First-principles data

crystal, space group, system, theory, remark, orientationally averaged effective hole mass (harmonic average) [m_0]
ThSe2Cl2, C2/m, "sheet, 3 layers", r2SCAN+rVV10, -, 2.877
Mo3S3SeTe2, Cm, -, DFT-LDA, -, 1.123
CuKSi2, P4/mmm, -, MS2, -, 0.635
CuO4Sr, P-1, -, r2SCAN meta-GGA, doubtful, 3.502